DFT results

formula, symmetry, system, method, remark, result
HgBeSe2, Pna21, mercury vacancy (V_Hg), HSE06, further charges may be stable, ε(2+/0) − Ev 0.41 eV; Ec − ε(2+/0) 1.51 eV; ε(0/2-) − Ev 0.62 eV; Ec − ε(0/2-) 1.30 eV
beta-ZnP2, P21/c, "P vacancy, site 4e at 0.38 0.57 0.72", r²SCAN with HSE06 band edges, further charges may be stable, unpaired electron count at charge +1 0.00; unpaired electron count at charge 0 1
ScAg2Al, Fm-3m, "(100) surface, terminated by half a layer of Ag, with ScAl beneath", r2SCAN, -, E_surf 1.47 J m-2
monoclinic hafnium dioxide, -, substitutional tin on the hafnium site neighboring the hafnium vacancy (Sn_Hf–V_Hf), HSE06, the host may rearrange around Sn_Hf–v_Hf(-1); Sn_Hf–v_Hf can rearrange into a lower defect, total magnetization for charge state q = -1 1 Bohr magnetons
orthorhombic cupric selenide, -, "(001) surface, Se-terminated, with Cu beneath", r2SCAN, -, E_surf 0.30 J m-2
2H-MoS2, P63/mmc, Cl on S's site next to Nb on Mo's site, HSE06, -, total magnetization for charge state q = 0 0 Bohr magnetons; total magnetization for charge state q = -1 1 Bohr magnetons
Ag2ZrF6, P42/mnm, "(110) surface, F-terminated, with 2 F beneath, from the bulk band edges", HSE06, -, ionization potential (IP) 8.25 eV
Sr2RhTaO6, I4/m, "rhodium-on-tantalum antisite (Rh_Ta), at the allowed chemical potentials that minimize its formation energy", r²SCAN with HSE06 band edges, further charges may be stable, defect formation energy at mid-gap -0.12 eV